First-principles data

[Boltzmann transport at a constant relaxation time (r2SCAN's bands fitted to HSE06's, with spin-orbit coupling)] RbSn3Sb3 (space group Pnma, #62), temperature: 900, bands: hse06, doping: 19: Seebeck coefficient at 900 K and a hole concentration of 10¹⁹ cm⁻³ in the constant relaxation time approximation = 429 uV/K, conductivity effective mass m*c for 10¹⁹ cm⁻³ p-type doping at 900 K = 1.10 m0, complexity factor at 900 K under 10¹⁹ cm⁻³ hole doping = 1.0, p-type power factor maximised over carrier concentration at 900 K for a 10 fs scattering time = 19.9 μW/(cm K²), maximum p-type power factor along the best axis at 900 K (τ = 10 fs) = 49.8 μW/(cm K²), best-to-worst-axis S²σ ratio at 900 K, at the hole concentration that maximizes the best-axis S²σ = 34.0
[Boltzmann transport at a constant relaxation time (r2SCAN's bands fitted to HSE06's, with spin-orbit coupling)] SiC (space group R-3m, #166), temperature: 900, bands: hse06, doping: 19: Seebeck coefficient at 900 K and a hole concentration of 10¹⁹ cm⁻³ in the constant relaxation time approximation = 384 uV/K, conductivity effective mass m*c for 10¹⁹ cm⁻³ p-type doping at 900 K = 0.35 m0, complexity factor at 900 K under 10¹⁹ cm⁻³ hole doping = 2.5, p-type power factor maximised over carrier concentration at 900 K for a 10 fs scattering time = 32.9 μW/(cm K²), maximum p-type power factor along the best axis at 900 K (τ = 10 fs) = 34.0 μW/(cm K²), best-to-worst-axis S²σ ratio at 900 K, at the hole concentration that maximizes the best-axis S²σ = 1.1
[Boltzmann transport at a constant relaxation time (r2SCAN's bands fitted to HSE06's, with spin-orbit coupling)] Pd3SnO8 (space group P21/c), temperature: 900, bands: hse06, doping: 19: Seebeck coefficient at 900 K and a hole concentration of 10¹⁹ cm⁻³ in the constant relaxation time approximation = 697 uV/K, conductivity effective mass m*c for 10¹⁹ cm⁻³ p-type doping at 900 K = 7.54 m0, complexity factor at 900 K under 10¹⁹ cm⁻³ hole doping = 1.0, p-type power factor maximised over carrier concentration at 900 K for a 10 fs scattering time = 33.3 μW/(cm K²), maximum p-type power factor along the best axis at 900 K (τ = 10 fs) = 67.5 μW/(cm K²), best-to-worst-axis S²σ ratio at 900 K, at the hole concentration that maximizes the best-axis S²σ = 9.9
[Boltzmann transport at a constant relaxation time (r2SCAN's bands fitted to HSE06's, with spin-orbit coupling)] sulvanite-type Cu3TaTe4, temperature: 900, bands: hse06, doping: 19: Seebeck coefficient at 900 K and a hole concentration of 10¹⁹ cm⁻³ in the constant relaxation time approximation = 428 uV/K, conductivity effective mass m*c for 10¹⁹ cm⁻³ p-type doping at 900 K = 0.63 m0, complexity factor at 900 K under 10¹⁹ cm⁻³ hole doping = 1.8, p-type power factor maximised over carrier concentration at 900 K for a 10 fs scattering time = 32.3 μW/(cm K²), maximum p-type power factor along the best axis at 900 K (τ = 10 fs) = 32.3 μW/(cm K²), best-to-worst-axis S²σ ratio at 900 K, at the hole concentration that maximizes the best-axis S²σ = 1.0